| crystal | case | theory | remark | avg. ΔBE(Ga 2p) (11 Ga sites, vs. mean Ga BE of the defect-free film) [eV] | Ga 2p CLS (min. of 11 Ga sites, site BE minus average Ga BE in the defect-free film) [eV] | ΔBE(Ga 2p) relative to the Ga mean in the defect-free film (max of 11 Ga sites) [eV] |
|---|---|---|---|---|---|---|
| low-density amorphous InGaZnO₄ (5.24 g/cm³) | metal atom (of those within 4 Å) whose 1s level changes most at interstitial H (charge +1) | LAK ΔSCF on r²SCAN geometries | not checked against measurements; a learned potential made the glass; without the cell's charged background, about 0.2 eV higher per unit of positive charge; some sites aren't minima in HSE06 | 0.26 | -0.04 | 0.67 |